DFT results

At the r2SCAN meta-GGA level, Y4CN (Imma) shows a Drude plasma frequency of 2.6 eV, a square root of the mean-square Fermi velocity of 0.31 ×10⁶ m/s, an ω_log of 22 meV, an Allen–Dynes root-mean-square phonon frequency ω2 of 29 meV, an electron-phonon coupling constant λ times mean square phonon energy of 250 meV² and a λ-weighted median phonon energy of 20 meV.